With r2SCAN+rVV10, we obtain for Li₆MgPd₁₂ (R3̄) a density ρ of 8.30 g/cm3, a formation energy with respect to competing phases of 57 meV atom⁻¹, an energy of cohesion of 3.73 eV atom⁻¹ and a density of states at the Fermi energy of 0.60 per eV per atom. Calculations on TiVGaC (P6₃mc) with r2SCAN yield a density ρ of 5.96 g/cm3, a formation energy with respect to competing phases of -1 meV atom⁻¹, an energy of cohesion of 5.67 eV atom⁻¹ and a density of states at the Fermi energy of 0.37 per eV per atom. With r2SCAN, we obtain for W3MnB4 (Pmm2) a density ρ of 13.55 g/cm3, a formation energy with respect to competing phases of 5 meV atom⁻¹, an energy of cohesion of 6.89 eV atom⁻¹ and a density of states at the Fermi energy of 0.30 per eV per atom. Calculations on Ca₃NiSn₃ (C2/m) with LDA yield a density ρ of 5.21 g/cm3, a formation energy with respect to competing phases of 0 meV atom⁻¹ and a density of states at the Fermi energy of 0.39 per eV per atom. With r2SCAN, we obtain for LaFeSi₂ (Cmcm) a density ρ of 5.60 g/cm3, a formation energy with respect to competing phases of 3 meV atom⁻¹, an energy of cohesion of 5.06 eV atom⁻¹ and a density of states at the Fermi energy of 0.39 per eV per atom. Calculations on Y₆ScS₈ (Fm3̄m) with r2SCAN+rVV10 yield a density ρ of 4.23 g/cm3, a formation energy with respect to competing phases of -2 meV atom⁻¹, an energy of cohesion of 6.01 eV atom⁻¹ and a density of states at the Fermi energy of 0.36 per eV per atom. Calculations on ZnAlAsS (R3m) with r2SCAN yield a density ρ of 3.89 g/cm3, a formation energy with respect to competing phases of 3 meV atom⁻¹ and an energy of cohesion of 3.52 eV atom⁻¹. With r2SCAN, we obtain for Ag₂MgSiSe₄ (I4̄) a density ρ of 4.82 g/cm3, a formation energy with respect to competing phases of 17 meV atom⁻¹ and an energy of cohesion of 3.40 eV atom⁻¹. As measured, Cu2ZnSiS4 (α, orthorhombic) has a density of 3.94 g/cm³ (experimental density). With r2SCAN+rVV10, we obtain for kesterite-type Cu₂ZnSiS₄ a density ρ of 4.09 g/cm3, a formation energy with respect to competing phases of -19 meV atom⁻¹ and an energy of cohesion of 4.07 eV atom⁻¹. As measured, BN (phase not stated) has a cohesive energy of 1286.9 kJ/mol (atomization enthalpy at 298 K). As measured, BN (zincblende, F-43m) has a density of 3.49 g/cm³ (ceramic, sintered compact). Calculations on BN (Fmm2) with r2SCAN+rVV10 yield a density ρ of 2.31 g/cm3, a formation energy with respect to competing phases of -1246 meV atom⁻¹ and an energy of cohesion of 6.93 eV atom⁻¹. Calculations on TaRhSi (Pnma) with r2SCAN yield a density ρ of 11.92 g/cm3, a formation energy with respect to competing phases of -150 meV atom⁻¹, an energy of cohesion of 6.91 eV atom⁻¹ and a density of states at the Fermi energy of 0.17 per eV per atom. With r2SCANh, we obtain for NaAu3O4 (Pm-3n) a density ρ of 10.92 g/cm3 and a formation energy with respect to competing phases of 70 meV atom⁻¹. With r2SCAN, we obtain for La2Zr3Si4 (P21/c) a density ρ of 5.63 g/cm3, a formation energy with respect to competing phases of 21 meV atom⁻¹, an energy of cohesion of 5.70 eV atom⁻¹ and a density of states at the Fermi energy of 0.67 per eV per atom. With r2SCAN+rVV10, we obtain for BiTiNbO₆ (Pna2₁) a density ρ of 6.75 g/cm3, a formation energy with respect to competing phases of 5 meV atom⁻¹ and an energy of cohesion of 6.17 eV atom⁻¹. Calculations on Th2Hg3Sn3 (Pmmm) with r2SCAN yield a density ρ of 11.34 g/cm3, a formation energy with respect to competing phases of 7 meV atom⁻¹, an energy of cohesion of 3.28 eV atom⁻¹ and a density of states at the Fermi energy of 0.55 per eV per atom. Calculations on K3Ag3As2 (R-3m) with r2SCAN+rVV10 yield a density ρ of 4.58 g/cm3, a formation energy with respect to competing phases of -32 meV atom⁻¹ and an energy of cohesion of 2.72 eV atom⁻¹. With r2SCAN, we obtain for TiPt8 (I4/mmm) a density ρ of 19.59 g/cm3, a formation energy with respect to competing phases of -38 meV atom⁻¹, an energy of cohesion of 6.06 eV atom⁻¹ and a density of states at the Fermi energy of 0.97 per eV per atom. Calculations on Pr₄N₃ (R3̄m) with r2SCAN yield a density ρ of 6.85 g/cm3, a formation energy with respect to competing phases of -3 meV atom⁻¹ and a density of states at the Fermi energy of 0.30 per eV per atom. With r2SCAN, we obtain for ZnBe₃Te₄ (R3m) a density ρ of 5.19 g/cm3, a formation energy with respect to competing phases of 22 meV atom⁻¹ and an energy of cohesion of 3.21 eV atom⁻¹. Calculations on Ba₈Zr₃Sb₄O₂₄ (I4/mmm) with r2SCAN yield a density ρ of 6.52 g/cm3, a formation energy with respect to competing phases of -39 meV atom⁻¹ and an energy of cohesion of 5.72 eV atom⁻¹. With r2SCAN, we obtain for Sc5Pt2 (Ibam) a density ρ of 7.12 g/cm3, a formation energy with respect to competing phases of 25 meV atom⁻¹, an energy of cohesion of 5.37 eV atom⁻¹ and a density of states at the Fermi energy of 0.93 per eV per atom. With r2SCAN, we obtain for MgAgIn2 (I4/mmm) a density ρ of 6.96 g/cm3, a formation energy with respect to competing phases of 24 meV atom⁻¹, an energy of cohesion of 2.44 eV atom⁻¹ and a density of states at the Fermi energy of 0.30 per eV per atom. Calculations on Sc₂BiO (P4/nmm) with r2SCAN yield a density ρ of 6.49 g/cm3, a formation energy with respect to competing phases of 426 meV atom⁻¹, an energy of cohesion of 4.93 eV atom⁻¹ and a density of states at the Fermi energy of 0.43 per eV per atom. With r2SCAN, we obtain for NbCuSi (P4/nmm) a density ρ of 7.34 g/cm3, a formation energy with respect to competing phases of -32 meV atom⁻¹, an energy of cohesion of 5.52 eV atom⁻¹ and a density of states at the Fermi energy of 0.15 per eV per atom.